Crystal & Space group & System & Method & Average ε$_{∞}$ & Zero-frequency electronic refractive index (directional average) & Birefringence n$_{∥}$ − n$_{⊥}$ relative to the optic axis & experiment \\
\hline
tetragonal barium metatitanate & P4mm & under biaxial strain of +0.75% in the (001) plane & DFT-LDA & 6.387 & 2.527 & -0.106 & unstrained BaTiO3 (P4mm): electronic permittivity 5.8 (square of refractive index), refractive index 2.4 (average), size of the birefringence 0.064 (single crystal, at 600 nm) \\